DFT results

Within DFT (PBE), ReO3-type AlF3 (geometry optimized from trigonal R32) is found to have a lowest optical phonon at the zone centre (negative if imaginary) of 212.5 cm⁻¹ and a mean electronic relative permittivity of 1.901.

Zr3Ta3Mo2Si4 [Amm2] was studied in revPBE, where its density of states within about 0.4 eV of the Fermi level equals 0.652 states/eV per atom.

Within PBE+U, LiFe3F7 [C2/c] is found to have a largest spin moment on one atom of 3.790 μB.

Within r2SCAN+D3(BJ), a sheet of In4TeSeS2 is found to have a computed smallest direct gap of 1.789 eV.